Calculated properties

r2SCAN meta-GGA predicts that the NiAg8 (110) surface (I4/mmm, tetragonal) (12.0 Å thick) has a surface energy γ of 1.0 J/m2.
MACE-MPA-0 (machine-learned potential) gives the Y3Co (001) surface (Pnma, orthorhombic) (9.3 Å thick) a surface energy γ of 0.9 J/m2.